First-principles data

formula & case & method & length of the newly formed Ge-Ge bond in the product [angstrom] & H-Ge bond length of the newly formed bond in the product [angstrom] \\
\hline
clean (111) surface of germanium in its 2×2 adatom reconstruction & reaction Ge2H6(g) → Ge2H5* + H* (dissociative adsorption; Ge2H5 goes to the Ge adatom and H to the Ge rest atom) at an adatom and the nearest rest atom (bare Ge and bare Ge), 1.66 nm² cell & r²SCAN+rVV10 & 2.45 & 1.54 \\